DFT results

## Ac-In compound Ac3In (P6_3/mmc), neutral In vacancy defect, supercell of 24 atoms
r2SCAN results
density of states within about 0.4 eV of the Fermi energy: 1.189 states/eV per atom

## hafnium tantalum carbide Hf2TaC3 (Immm), neutral C vacancy defect (site 1 of 2), supercell of 30 atoms
PBEsol results
density of states within about 0.4 eV of the Fermi energy: 0.222 states/eV per atom

## Mg6GaSb (Pmm2), Bi substituting for Sb, 1 in 4
PBEsol results
density of states within about 0.4 eV of the Fermi energy: 0.434 states/eV per atom

## cadmium oxide (CdO) (Fm-3m)
r2SCAN results
density of states within about 0.4 eV of the Fermi energy: 0.237 states/eV per atom

## HfZrCN (R3m), substitutional Pb impurity at the Hf site, 1/7 substitution
PBEsol results
density of states within about 0.4 eV of the Fermi energy: 0.248 states/eV per atom

## Ba2Pd4P2SbAs (I4mm)
optB86b-vdW results
remark: doubtful
density of states within about 0.4 eV of the Fermi energy: 0.387 states/eV per atom

## barium strontium zinc germanide BaSrZn2Ge2 (P-6m2)
PBE results
density of states within about 0.4 eV of the Fermi energy: 0.390 states/eV per atom

## titanium niobium boride TiNbB2 (Amm2)
LDA results
density of states within about 0.4 eV of the Fermi energy: 0.430 states/eV per atom

## Ti3NbSi8 (Amm2), As substituting for Si (next to 2 Nb, 4 Si and 2 Ti), 12.5% As
PBEsol results
density of states within about 0.4 eV of the Fermi energy: 0.434 states/eV per atom

## Mo-Cu-Al compound Mo2CuAl5 (P4/mmm), substitutional Hg impurity at the Al site (next to 6 Al, 2 Cu and 4 Mo), Hg doping level: 10%
PBEsol results
remark: doubtful
density of states within about 0.4 eV of the Fermi energy: 0.298 states/eV per atom

## lithium thallium telluride Li3TlTe3 (Pm-3m), substitutional Pb impurity at the Tl site, 1/8 substitution
optB88-vdW results
remark: doubtful
density of states within about 0.4 eV of the Fermi energy: 0.394 states/eV per atom

## zirconium titanium silicide ZrTi3Si4 (Cmc2_1), neutral Si vacancy defect (site 2 of 3), supercell of 32 atoms
PBE results
density of states within about 0.4 eV of the Fermi energy: 0.539 states/eV per atom

## ScNbC2 (R-3m), neutral Nb vacancy, 28-atom cell
PBEsol results
density of states within about 0.4 eV of the Fermi energy: 0.349 states/eV per atom

## tungsten molybdenum silicide W3MoSi8 (P2/m)
r2SCAN results
density of states within about 0.4 eV of the Fermi energy: 0.094 states/eV per atom

## hafnium zirconium niobium nitride Hf2Zr3NbN6 (P2/m), substitutional C impurity at the N site (next to 1 Hf, 1 Nb and 4 Zr), 1/12 substitution
PBE results
density of states within about 0.4 eV of the Fermi energy: 0.310 states/eV per atom

## HfTiB4 (P6/mmm), neutral Ti vacancy, 24-atom cell
PBEsol results
density of states within about 0.4 eV of the Fermi energy: 0.172 states/eV per atom

## Ag-Al compound AgAl5 (C2/m), substitutional Cd impurity at the Ag site, 1/6 substitution
TPSS results
density of states within about 0.4 eV of the Fermi energy: 0.371 states/eV per atom

## TiTa2NbC4 (R3m)
PBE results
density of states within about 0.4 eV of the Fermi energy: 0.328 states/eV per atom

## Hf2S3Te (P3m1), neutral S vacancy defect (site 2 of 3), supercell of 24 atoms
PBE results
density of states within about 0.4 eV of the Fermi energy: 0.342 states/eV per atom

## Co-Pt-Ni-Al compound CoPt2NiAl4 (Amm2), at a (001) biaxial strain of +1.5%, indices referred to the ordered structure's axes
PBE results
remark: doubtful: a missing or small moment may come from starting with too little spin, or none
density of states within about 0.4 eV of the Fermi energy: 0.497 states/eV per atom

## Cu-Rh compound CuRh (P4/mmm)
PBE results
remark: doubtful
density of states within about 0.4 eV of the Fermi energy: 1.507 states/eV per atom

## titanium nickel silicide TiNiSi2 (Pmmm), substitutional Zn impurity at the Ni site, 1/8 substitution
AM05 results
density of states within about 0.4 eV of the Fermi energy: 0.467 states/eV per atom

## Au-Pb-Bi compound Au4PbBi (I-4m2), (001) biaxial strain, ε∥ = -0.8%
LDA results
density of states within about 0.4 eV of the Fermi energy: 0.329 states/eV per atom

## WGeSi (P4/nmm), As substituting for Si, 1 in 8
PBEsol results
density of states within about 0.4 eV of the Fermi energy: 0.221 states/eV per atom

## InAlPSb (R3m), substitutional Ge impurity at the Sb site, Ge doping level: 14.3%
PBEsol results
density of states within about 0.4 eV of the Fermi energy: 0.134 states/eV per atom

## A15 niobium-tin (Pm-3n)
PBE results
remark: doubtful
density of states within about 0.4 eV of the Fermi energy: 1.098 states/eV per atom

## Sr-Al compound SrAl4 (I4/mmm), substitutional Cs impurity at the Sr site, 1/5 substitution
revPBE results
density of states within about 0.4 eV of the Fermi energy: 0.267 states/eV per atom

## hafnium tantalum niobium nitride Hf2Ta3NbN6 (P-6m2), substitutional Sb impurity at the Nb site, 1/4 substitution
r2SCAN results
density of states within about 0.4 eV of the Fermi energy: 0.292 states/eV per atom

## hafnium tantalum carbide HfTaC2 (P4/mmm), substitutional F impurity at the C site (next to 2 Hf and 4 Ta), 1/16 substitution
AM05 results
density of states within about 0.4 eV of the Fermi energy: 0.285 states/eV per atom

## hafnium zirconium titanium nitride HfZrTiN3 (I4mm)
LDA results
density of states within about 0.4 eV of the Fermi energy: 0.362 states/eV per atom

## Ta-W-Mo compound TaWMo (I4mm)
r2SCAN+SOC results
density of states within about 0.4 eV of the Fermi energy: 0.414 states/eV per atom

## tantalum niobium silicide Ta2NbSi6 (C222), neutral Nb on the Ta site, supercell of 36 atoms
r2SCAN+rVV10 results
density of states within about 0.4 eV of the Fermi energy: 0.297 states/eV per atom